Calculated properties

We ran r²SCAN+rVV10 on the beta-BiFeO₃(1 0 0) surface (5.5 Å thick) (remark: not the ground state; doubtful: the result may have an error that comes from the set-up or the analysis) and found that its largest spin moment on one atom is 3.859 μB.

When the (10-10) surface of CoO (space group P63mc) (14.9 Å film) is calculated with DFT-r2SCAN (remark: not the ground state), the largest spin moment on one atom is 2.620 μB.